DFT results

crystal; space group; system; method; remark; result
CaAu2In2; -; film, in (100) orientation,, approximately 9 Å thick, indexed in the ordered unit cell, with Ge on the outermost In sites; HSE06; doubtful; D(E) averaged from about 0.2 eV below to about 0.2 eV above EF 0.459 states/eV per atom
Co3Pd2; P-6m2, hexagonal; -; MACE-MPA-0 (machine-learned potential); -; formation energy per atom 0.1 eV atom⁻¹
MgZnS2; Pmc21; Ga substituting for Zn, 1 in 8; PBEsol; -; "total magnetic moment per cell 0.922 μ_B; maximum atom-resolved spin moment 0.254 μ_B"
Sc3InGaN5; Imm2; (010) surface, 6.8 Å film; HSE06; -; ionization potential (IP) 4.5 eV
Li4ScIn3Te8; C2/m; -; HSE06; -; "avg. distance from Sc to its 6 NNs 2.939 angstrom; avg. distance from In to its 6 NNs 2.981 angstrom"
CoPt2Pd; P4/mmm; (110) surface, 3.8 Å film; r2SCAN; -; "mean nearest-neighbour (NN) spacing 2.589 angstrom; film thickness measured between the outermost atomic centers 1.970 angstrom; closest atom–atom distance 2.536 angstrom"
SrCaIn2Al2TeSe7; P1; -; PBEsol; -; cell volume per atom 28 Å^3/atom
ZrPtPd4; F-43m, cubic; -; LDA; -; formation energy per atom -0.4 eV atom⁻¹
Zr2Pd9Ge; P4/mmm, tetragonal; point defect Nb_Zr, 1-in-4 replacement; r2SCAN; -; substitutional energy 1.9 eV
Ag9Cu; P4/m, tetragonal; -; PBEsol; -; cell volume per atom 16 Å^3/atom
Ga2Al3N5; C2/m; neutral Al vacancy (site 2 of 2), 40-atom cell, from the pure elements; PBEsol+D3; doubtful: it includes the strain energy of another functional's geometry; formation enthalpy 7.7 eV
Ca3Ir2Ge4; C2/m, monoclinic; -; vdW-DF3-opt2; doubtful: it includes the strain energy of another functional's geometry; formation energy per atom -0.7 eV atom⁻¹
TaMoS3Se; P-3m1; -; optB88-vdW; -; D(E) averaged from about 0.4 eV below to about 0.4 eV above EF 0.333 states/eV per atom
Ca3Ga2Ge4; C2/m, monoclinic; -; PBEsol; -; formation energy per atom -0.5 eV atom⁻¹
Mo2NbVSe8; Pmm2, orthorhombic; -; r2SCAN; doubtful: it includes the strain energy of another functional's geometry; mixing energy relative to MoVSe4 and MoNbSe4 in the Pmma structure -3.482 meV/atom
Zr2VSe6; R-3, rhombohedral; -; HISS; -; net magnetization 0.1 μ_B/atom